| compound | space group | system | method | electron band mass [m_0] |
|---|---|---|---|---|
| C6Cl4S4 | P21/c | +1.2% uniaxial strain along [001] | r²SCAN+D3(BJ) | 1.41 |